| Crystal | Symmetry | Functional | Result |
|---|---|---|---|
| C2H20CdN6O12S2 | P-1, No. 2 | r2SCAN+rVV10 | electron density of states mass 0.74 m_e; effective density of conduction states at 300 K 1.6e+19 per cm³; distance to the next conduction band 0.94 eV; hole mass 6.4 m_e; hole density of states mass 9.1 m_e; effective density of valence states at 300 K 6.9e+20 per cm³ |
| Mg5Rh2AgBi2 | P4/mbm | r2SCAN | unscreened plasma energy of free electrons 4.51 eV; least unscreened plasma energy over polarisations 3.95 eV; lowest plasmon 11.74 eV; plasmonic quality −ε1/ε2 at 633 nm 0.56; sunlight absorbed by an opaque piece 29 %; daylight through a 10 nm film 22 % |
| PdNiMg2 | P4/mmm, No. 123 | r2SCAN | net magnetic moment 0.08 μB/atom |
| CoGe2 (cobalt digermanide) | Pnnm, No. 58 | r2SCAN | nearest neighbours (Co–Ge) 2.37 Å |
| Cu2NiTi | F-43m, No. 216 | r2SCAN | mean Bader basin volume (Ti) 9.5 Å³; mean Bader basin volume (Ni) 13.8 Å³; mean Bader basin volume (Cu) 12.9 Å³ |
| HoCsS2 | R-3m, No. 166 | r2SCAN+rVV10 | hole mass (in the ab plane) 0.65 m_e; hole mass (along c) 4.8 m_e |
| CsCl-type RhIn | Pm-3m | r2SCAN | plasma frequency 5.09 eV; rms Fermi velocity 4.75 ×10⁵ m/s; resistivity times mean free path 13.3 ×10⁻¹⁶ Ω m² |
| C24H20Br2N2O4 | P-1, No. 2 | r2SCAN+rVV10 | quadrupole coupling size (Br) 545 MHz; highest NQR line (Br) 273 MHz |
| ScTe (scandium monotelluride) | P63/mmc, No. 194 | r2SCAN | mean Bader basin volume (Sc) 12.6 Å³; mean Bader basin volume (Te) 38.2 Å³ |
| Mo3VNb4 | Pmmm, No. 47 | r2SCAN | states at the Fermi level per eV per atom of its element (Nb 4d) 0.58; states at the Fermi level per eV per atom of its element (V 3d) 1.19; states at the Fermi level per eV per atom of its element (Mo 4d) 0.59 |
| (H3O)4(SO4)2·9H2O | Cm, No. 8 | r2SCAN+rVV10 | energy above hull 0.0 meV/atom; cohesive energy 3.70 eV/atom; density 1.63 g/cm³ |
| PdGaSb | F-43m | r2SCAN | interband ε2 (0.5 eV) 45; interband ε2 (0.75 eV) 30; interband ε2 (1 eV) 17; interband ε2 (1.25 eV) 15; interband ε2 (1.5 eV) 12; interband ε2 (2 eV) 24 |